Computed values

Calculations on an O atom (bonded to 1 In, 1 Ga and 2 Zn; 3.26 Å from the defect) at an O vacancy (charge 0; the missing O was bonded to 4 Zn; nearest metals Zn at 1.6 Å, Zn at 1.7 Å, Zn at 1.8 Å, Zn at 1.8 Å and Ga at 3.5 Å) in amorphous indium gallium zinc oxide with an atomic ratio of In:Ga:Zn = 1:1:4 with r2SCAN meta-GGA (remark: such values missed their lab check; a learned potential made the glass; the sign means little, as η is near 1) yield a ¹⁷O quadrupolar coupling constant C_Q of -1.55 MHz and a quadrupolar asymmetry of 0.94.

Calculations on Sb migration by the vacancy mechanism in TiAl3 in I4/mmm (on Al's site, paired with a vacancy of Al) with RPBE on r2SCAN geometries (remark: the same calculation in r2SCAN missed its lab check; an upper bound) yield an activation energy of diffusion at a fixed vacancy concentration of 0.55 eV.

With DFT (PBEsol), we obtain for perovskite BaZrO3 with 1 Na for Ba and 1 F for O in 8 formula units (lowest arrangement found, stress-free, space group Amm2, pseudocubic axes a ≤ b ≤ c, single domain at 0 K and fixed strain) (remark: not checked against measurements; the cell is polar, so this may be a frozen ferroelectric's response; its symmetry isn't settled) a dielectric constant along b between fields of ±1 MV/cm of 69.2, an induced dipole moment per unit volume along b at 1 MV/cm (dielectrically stiffer sense) of 5.54 μC cm⁻², a b-axis energy storage density (ESD) at 1 MV/cm in the stiffer sense of 2.46 J/cm³, an induced dipole moment per unit volume at 1 MV/cm along the dielectrically softer sense of b of 6.54 μC cm⁻² and an energy storage density at 1 MV/cm along b, in the softer direction of 2.75 J/cm³.

With ωB97X-D3(BJ), we obtain for gaseous LaCl2(OEt)⁺ (doublet, cation of: dichloro(ethoxo)lanthanum) a Hirshfeld atomic charge of La of 1.15 e, a Hirshfeld partial charge on each chlorine atom of -0.23 e, an ethoxide ligand charge (Hirshfeld) of 0.32 e, a Hirshfeld Nα − Nβ for the La atom of 0.01, a Hirshfeld spin population on each Cl atom of 0.01 and a Hirshfeld spin population of the ethoxide ligand of 0.97.

Calculations on gaseous MnCp(CO)2(OH2)⁺ (doublet, cation of: aquadicarbonyl(cyclopentadienyl)manganese) with r2SCAN-D4//ωB97X-D3(BJ) yield an Eel(sextet) − Eel(doublet) of 1.28 eV and an electronic energy difference E(quartet) − E(doublet) of 0.82 eV.

With DD-PBE0 on HSE06 geometries, we obtain for Ca on Sn's site in rutile SnO2 in P42/mnm (charge 0, spin 1, about C2v symmetry, nucleus: Sn with 6 O at 2.06 to 2.07 Å, 3.63 Å from the atom with the most spin, mean of 2 alike) (remark: the isotropic part lacks core polarization) a ¹¹⁹Sn isotropic hyperfine parameter of 6.06 MHz and an anisotropic ¹¹⁹Sn hyperfine coupling constant b (A∥ = a + 2b) of -0.25 MHz.

With DFT (PBEsol), we obtain for lanthanum-doped Hf0.75Zr0.25O2 in the polar Pca2_1 phase, La on 6.25% of cation sites with compensating V_O on 1.56% of O sites (σ = 0, Hf23Zr7La2O63 SQS (one configuration), homogeneous P reversal through P4_2/nmc) (remark: not checked against measurements; the tetragonal structure is distorted) a polarisation switching barrier of 50.1 meV per formula unit, a ΔE(reversed − initial), same dopant site occupancy of 40.4 meV per formula unit and a spontaneous polarisation along c, taken as half the switched charge of 47.9 μC cm⁻².

With r2SCAN on r2SCAN+rVV10 geometries, we obtain for an O atom (in C11H19O2Ti; bonded to C and Ti) of the adsorbed product of the step O-Ti(C5Me5)(OMe)2* + H2O → O-Ti(C5Me5)(OH)(OMe)* + MeOH (earlier: Ti(C5Me5)(OMe)3 binds at O-H and loses OMe as MeOH) on surface-hydroxylated anatase TiO2(001) (4.7 OH_t/nm²) (coverage = 0.78/nm2) (remark: the real surface's full reconstruction is left out; the product may have lower forms) a ground-state Bader charge of O of -1.12 e, a Bader charge of O with the core hole (hole charge included) of -0.69 e and a Bader electrons gained by the adsorbate upon core-hole creation (overestimates the charge transfer) of 0.18.

Calculations on the reaction O-H* + Si(OMe)4 → O-Si(OMe)3* + MeOH (first ligand exchange) on α-cristobalite SiO2(101) surface with 4.9 single silanol groups/nm² (simulation cell of area 1.63 nm²) with r2SCAN+rVV10 yield a ZPE correction to the activation energy relative to the adsorbed state of -0.13 eV, a ΔZPE (separated reactants → transition state) of -0.12 eV, a ZPE contribution to the adsorption energy of the intact reactant of 0.02 eV and a ZPE(separated products) − ZPE(separated reactants) of -0.03 eV.

With LAK on r2SCAN geometries, we obtain for an In atom (neighbours O at 2.13, 2.13, 2.13, 2.14, 2.25 and 2.35 Å; nearest metal Ga at 3.15 Å; 4.86 Å from the defect) at an O vacancy holding one H (charge 0; as H on metal; the missing O was bonded to 1 In and 2 Ga; nearest metals Ga at 1.7 Å, In at 1.9 Å, Ga at 2.3 Å, Ga at 3.3 Å and In at 3.4 Å) in a-InGaO (In:Ga = 1:5) (remark: a learned potential made the glass; this form is never the stable one in HSE06) a l = 0 component of the spin population in the atom's PAW augmentation sphere of 0.003 electrons, a p-projected spin density integrated over the atomic PAW sphere of 0.002 electrons and a d component of the site-projected spin magnetisation (PAW sphere) of 0.001 electrons.

With DFT-LDA, we obtain for a single SnSe sheet adopting the SnS crystal structure (at -4% biaxial strain, in a form that is relaxed from a start with the two planes slid opposite ways, and the metals close together between the chalcogens, on the polar form's lattice) (remark: not checked against measurements; the gap closes, so it's sensitive to the k-mesh; it has no polar well) a relative energy E_rel with the polar configuration as reference of 309.44 meV per 4-atom cell.

With RPBE//r2SCAN+rVV10, we obtain for the reaction Sc(NMe3)* + 3 F* → Sc vacancy + ScF3(NMe3)(g) at a top Sc atom (originally bonded to 5 F) on ScF3(100) at its fivefold site (1.62 nm² cell) (remark: not checked against measurements; includes a rearrangement of the surface; the vacancy's form may be peculiar to r2SCAN+rVV10) an energy to desorb the etch product of 3.97 eV.

Calculations on Ga_Si near the Si3N4/GaN polar-face interfaces (5.6 Å into the amorphous Si3N4 from interface 1, the Ga face, (0001), of GaN against Si3N4, at a site bonded to 4 N, Fermi level at the VBM of GaN, against α-Ga and Si) with HSE06 hybrid DFT (remark: one site in one model; a hybrid's energy for a metal is a doubtful reference; not checked against measurements) yield an E^f (q = 0) of 1.93 eV and an E^f (q = -1) of 3.44 eV.

With HSE06 hybrid DFT, we obtain for the Al-Al pair (Al_La–Al_La) in A-type La2O3 (charge +1, spin 1/2, about C1 symmetry, nucleus: La with 7 O at 2.31 to 2.75 Å, 2.75 Å from the atom with the most spin) (remark: the isotropic part lacks core polarization) a ¹³⁹La A-tensor principal component (smallest in magnitude) of -29.2 MHz, a lanthanum-139 principal hyperfine constant A2 (second largest in magnitude) of -29.3 MHz and a largest-magnitude principal value of the HFC tensor A(¹³⁹La) of 31.5 MHz.

With r2SCAN+rVV10, we obtain for terbium-doped Hf0.5Zr0.5O2 in the polar Pca2_1 phase, Tb on 6.25% of cation sites with compensating V_O on 1.56% of O sites (stress-free, one Hf15Zr15Tb2O63 SQS, homogeneous ferroelectric reversal, oxygen shifting across the cation planes via the Pbcm phase) (remark: 4f levels left out) a volume per cation site (TS) of 33.18 Å^3 and a calculated Eg (at the transition state) of 3.9 eV.

Calculations on the CHCHCCHCHCHC* → CHCCHCHCHC* + CH* step on the Ni/Si-terminated NiSi(010) slab (bulk axes ordered b < a < c) with harmonic transition-state theory on rev-vdW-DF2 (remark: this method missed its lab check on barriers; the surface itself rearranges; the barrier may be too low, as DFT didn't follow the whole path) yield a log₁₀ of the forward rate constant kf (s⁻¹) at 200 °C of -0.2, a log₁₀ of the forward rate constant kf (s⁻¹) at 300 °C of 2.2, a log₁₀ of the forward rate constant kf (s⁻¹) at 400 °C of 3.8 and a log10 of the reverse reaction rate per site in s⁻¹ at unit coverages and 300 °C of 4.7.

With LAK on r2SCAN geometries, we obtain for an In atom (neighbours O at 2.11, 2.14, 2.19, 2.21, 2.33 and 2.45 Å; nearest metal Ga at 3.04 Å; 4.19 Å from the defect) at an O vacancy holding one H (charge 0; as H on metal; the missing O was bonded to 2 Ga and 1 Zn; nearest metals Ga at 1.8 Å, Ga at 1.9 Å, Zn at 2.1 Å, Zn at 3.5 Å and In at 3.7 Å) in amorphous indium gallium zinc oxide with an atomic ratio of In:Ga:Zn = 1:4:1 (remark: not checked against measurements; a learned potential made the glass; it may ionize in a larger cell; the isotropic part lacks core polarization; this form is never the stable one in HSE06) an A_iso(¹¹⁵In) of 51.3 MHz, a principal hyperfine parameter Aii of ¹¹⁵In (smallest in magnitude) of 50.7 MHz, an intermediate-magnitude principal value of the ¹¹⁵In hyperfine tensor of 50.8 MHz and a strongest principal hyperfine coupling to the indium-115 nucleus of 52.3 MHz.

Calculations on the Be-Be pair (Be_B–Be_B) in cubic BN (charge -1, spin 1/2, about C2v symmetry, nucleus: B with 4 N at 1.53 to 1.57 Å, 2.95 Å from the atom with the most spin, mean of 4 alike) with HSE06 hybrid DFT (remark: in a test radical the isotropic part was over 25% off the all-electron value) yield a ¹¹B Fermi contact term A_iso of -5.38 MHz and a dipolar hyperfine coupling T of ¹¹B (A∥ = a_iso + 2T) of 0.58 MHz.

Calculations on tetragonal (P42/nmc) HfO2:Gd with Gd at a cation-site fraction of 6.25% and compensating V_O at an O-site fraction of 1.56% (εxx = εyy = -3% referred to the polar phase's (111) plane, this phase's own lowest-energy orientation, one SQS realization, Hf30Gd2O63) with HSE06 on r2SCAN+rVV10 geometries (remark: the same calculation in r2SCAN+rVV10 missed its lab check; the tetragonal cell is distorted, and is tetragonal only on average) yield a ΔE relative to the polar Pca2_1 film of -51.8 meV per formula unit.

With r2SCAN-D4//ωB97X-D3(BJ), we obtain for the gas-phase abstraction NbH3Cp2 + O → NbH2Cp2 + OH (remark: the same calculation in ωB97M-V missed its lab check on transition metals' reaction enthalpies) an enthalpy change of the reaction at 298 K of -181.7 kJ/mol.

Calculations on an O atom (bonded to 3 Ga; 2.95 Å from the defect) at an O vacancy (charge 0; the missing O was bonded to 1 In and 3 Ga; nearest metals Ga at 1.6 Å, Ga at 1.7 Å, Ga at 2.3 Å, In at 2.7 Å and Ga at 3.2 Å) in a-InGaO (In:Ga = 1:2) with r2SCAN meta-GGA (remark: not checked against measurements; a learned potential made the glass; with the core hole its sign may differ) yield an O 1s binding energy shift in the initial-state approximation, relative to the O mean in the pristine film of 0.20 eV and a defect-induced initial-state shift in the O 1s binding energy of the same atom of -0.20 eV.

With rev-vdW-DF2, we obtain for the band of the symmetric C-H stretch of CH3 bonded to N (2 modes per cell) at the reacting site after the step Si-H* + Mo(NtBu)2(NMe2)2 → Si-Mo(NtBu)2(NMe2)* + HNMe2 on H/Si(100)-(2×1) at 1 ML coverage (one H on each dimerized Si) (simulation cell of 1.2 nm²) (remark: the product may have lower forms) a harmonic vibrational frequency (intensity-weighted average) of 2876 cm-1.

With transition-state theory on r2SCAN+rVV10, we obtain for a single Au adatom at an A step (with a square microfacet) of Mg(0001) (remark: this method missed its lab check on barriers; the adatom is metastable, as it's lower once it enters or rearranges the surface) a jump rate per path over the step edge to the lower terrace at 25 °C of 5.1e+06 s⁻¹, a jump rate per path over the step edge to the lower terrace at 100 °C of 6.5e+07 s⁻¹, a jump rate per path over the step edge to the lower terrace at 250 °C of 1.2e+09 s⁻¹ and a jump rate per path over the step edge to the lower terrace at 400 °C of 5.9e+09 s⁻¹.

Calculations on Al/1T-PtS2 monolayer (single adatom) with rev-vdW-DF2 (remark: the same calculation in r2SCAN+rVV10 missed its lab check on barriers; the adatom is metastable, as it's lower once it enters or rearranges the surface; it may sink or react before it hops; the program warned about an electronic state) yield a lowest-barrier direction's hop activation energy of 0.320 eV.